Q: What does rev-vdW-DF2 give for the band of the antisymmetric deformation of CH3 bonded to Al and Hf (the lower in wavenumber of 2 such; one mode per cell) at the reacting site after the step O-H* + AlMe3 → O-AlMe2* + CH4 on hydroxyl-terminated monoclinic HfO2(-111) with 2.3 terminal and 2.3 bridged OH per nm² (1.3 nm² supercell) (remark: not checked against measurements; the product may have lower forms)?
A: The absolute IR intensity A per cell (E-field perpendicular to the surface) is 0.0 km/mol.

Q: What does PBEsol give for the band of the rock of CH2 bonded to C and Si (mixed with the rock of CH3 bonded to C; rock of CH2 bonded to two C; one mode per cell) at the reacting site after the step O-H* + Si(nPr)Cl3 → O-Si(nPr)Cl2* + HCl on Q³ α-cristobalite SiO2(101) surface (4.9 SiOH nm⁻²) (1.6 nm² supercell) (remark: not checked against measurements; the product may have lower forms; rough, from few k-points)?
A: The IIR per cell (in-plane, x + y) is 19 km/mol.

Q: What does PBEsol give for the band of the Ga-O stretch of OH bonded to Ga (the lower in wavenumber of 2 such; one mode per cell) at the reacting site before the step O-H* + O-AlCl2* → (O)2AlCl* + HCl (earlier: AlCl3 monomer binds at O-H and loses Cl as HCl) on amorphous InGaZnO4 with 6.9 OH per nm² (1.2 nm² cell) (remark: not checked against measurements; one small patch, and a learned potential made the glass; other bonds also changed, which the equation doesn't show)?
A: The absolute IR intensity A per cell (E-field perpendicular to the surface) is 4.7 km/mol.

Task: estimate the r²SCAN+rVV10 result for the band of the C-H stretch of CH bonded to two C and Ru (4 modes per cell) at the reacting site after the step O-H* + Ru(EtCp)2 → O-Ru(EtCp)* + EtCpH on hydroxyl-terminated α-Al2O3(0001) (15.3 μ-OH/nm²) (1.4 nm² supercell) (remark: not checked against measurements; the product may have lower forms).
Answer: absolute IR intensity A per cell (E-field perpendicular to the surface) 3.5 km/mol

Task: estimate the rev-vdW-DF2 result for the band of the symmetric Co-O stretch of O bonded to three Co and Mo (mixed with the Mo-O stretch of O bonded to three Co and Mo; one mode per cell) at the reacting site after the step MoOCl4 → MoOCl3* + Cl* on Co(0001) (clean) (0.8 nm² supercell) (remark: not checked against measurements; the product may have lower forms).
Answer: absolute IR intensity A per cell (E-field perpendicular to the surface) 0.5 km/mol

Q: What does r²SCAN+rVV10 give for the band of the bend of NH bonded to Hf and Si (one mode per cell) at the reacting site after the step N-H* + N-Hf(NH2)3* → (N)2Hf(NH2)2* + NH3 (earlier: HfCl4 binds at N-H and loses Cl as HCl, then NH3 replaces the grafted group's Cl with NH2, releasing HCl (three times)) on β-Si3N4(0001) with 6.0 NH2 and 6.0 NH per nm² (1.5 nm² cell) (remark: not checked against measurements; the product may have lower forms)?
A: The absolute IR intensity A per cell (E-field perpendicular to the surface) is 30 km/mol.

Task: estimate the r²SCAN+rVV10 result for the band of the bend of NH bonded to two Mo and N (the lower in wavenumber of 2 such; one mode per cell) at the reacting site after the step N2H4 → NHNH2* + H* (N2H4 dissociates at a bond to H) on Mo(110), with half a layer of O in threefold hollows (2×1) (1.1 nm² cell) (remark: not checked against measurements; the product may have lower forms).
Answer: absolute IR intensity A per cell (E-field perpendicular to the surface) 0.0 km/mol

Q: What does r²SCAN+rVV10 give for the band of the C-O stretch of CO bonded to Mo (the highest in wavenumber of 3 such; one mode per cell) at the reacting site after the step Mo(CO)6 → Mo(CO)5* + CO* on W(110) (clean) (1.1 nm² supercell) (remark: not checked against measurements; the product may have lower forms)?
A: The absolute IR intensity A per cell (E-field perpendicular to the surface) is 630 km/mol.

Q: What does PBEsol give for the band of the up-and-down vibration of H bonded to three Ru (one mode per cell) at the reacting site after the step Pt(MeCp)Me3 → C9H15Pt* + H* (Pt(MeCp)Me3 dissociates at a C-H bond of the ring's methyl) on Ru(0001), with a quarter layer of O in hcp hollows (2×2) (1.0 nm² cell) (remark: not checked against measurements; the product may have lower forms)?
A: The absolute IR intensity A per cell (E-field perpendicular to the surface) is 0.0 km/mol.

Task: estimate the PBEsol result for the band of the antisymmetric Ga-N stretch of N bonded to three Ga and Si (mixed with the Ga-N stretch of N bonded to two C and Ga; the lower in wavenumber of 2 such; one mode per cell) at the reacting site after the step SiMe3(NMe2) → SiMe3* + NMe2* on clean GaN(10-10) slab (1.0 nm² supercell) (remark: not checked against measurements; the product may have lower forms).
Answer: absolute IR intensity A per cell (E-field perpendicular to the surface) 1.3 km/mol

Task: estimate the PBEsol result for the band of the bend of CH bonded to two C (mixed with the C-C stretch of CH bonded to two C; the 2nd highest in wavenumber of 9 such; one mode per cell) at the reacting site after the step Si-H* + SiPh(OMe)3 → Si-SiPh(OMe)2* + MeOH on Si(100)-(2×1), with one H on each dimer atom (1.2 nm² cell) (remark: not checked against measurements; the product may have lower forms; rough, from few k-points).
Answer: IIR per cell (in-plane, x + y) 14 km/mol

Q: What does r²SCAN+rVV10 give for the band of the bend of GeH bonded to Ge and two Si (2 modes per cell) at the reacting site before the step O-H* + SiMe3(NMe2) → O-SiMe3* + HNMe2 on Si0.5Ge0.5(100) bearing OH at the Si end and H at the Ge end of each dimer, zigzagging along the dimer row (1.2 nm² supercell) (remark: not checked against measurements; one random arrangement of the alloy)?
A: The absolute IR intensity A per cell (E-field perpendicular to the surface) is 0.7 km/mol.

Q: What does PBEsol give for the band of the bend of CH bonded to two C and Ru (mixed with the C-C stretch of CH bonded to two C and Ru; the 4th highest in wavenumber of 6 such; 2 modes per cell) at the reacting site after the step RuCp2 → Ru(C5H5)* + C5H5* on Ir(111) (clean) (1.0 nm² supercell) (remark: not checked against measurements; the product may have lower forms)?
A: The absolute IR intensity A per cell (E-field perpendicular to the surface) is 0.0 km/mol.

Q: What does rev-vdW-DF2 give for the band of the Mo-O stretch of O bonded to Mo and Ti (one mode per cell) at the reacting site after the step MoO2Cl2 → MoO2Cl* + Cl* on bare anatase (101) face of TiO2 (1.2 nm² supercell) (remark: not checked against measurements; the product may have lower forms)?
A: The absolute IR intensity A per cell (E-field perpendicular to the surface) is 40 km/mol.

Q: What does r²SCAN+rVV10 give for the band of the antisymmetric deformation of CH3 bonded to N (the higher in wavenumber of 2 such; 2 modes per cell) at the reacting site after the step SiMe3(NMe2) → SiMe3* + NMe2* on Cu(111) (clean) (0.9 nm² supercell) (remark: not checked against measurements; the product may have lower forms)?
A: The absolute IR intensity A per cell (E-field perpendicular to the surface) is 2.9 km/mol.

Q: What does r²SCAN+rVV10 give for the band of the Ge-Si stretch of SiH2 bonded to Ge and Si (one mode per cell) at the reacting site after the step Si2H6(g) → Si2H5* + H* (at neighbouring atoms of two dimers in one row (bare Ge and bare Ge)) on clean 2×1-reconstructed Ge(001) surface (2.6 nm² supercell) (remark: not checked against measurements; the product may have lower forms)?
A: The absolute IR intensity A per cell (E-field perpendicular to the surface) is 0.2 km/mol.

Q: What does PBEsol give for the band of the rock of CH3 bonded to Si (the 3rd highest in wavenumber of 3 such; one mode per cell) at the reacting site after the step SiMe3Cl → SiMe3* + Cl* on bare TiN(100) (1.2 nm² cell) (remark: not checked against measurements; the product may have lower forms)?
A: The absolute IR intensity A per cell (E-field perpendicular to the surface) is 0.0 km/mol.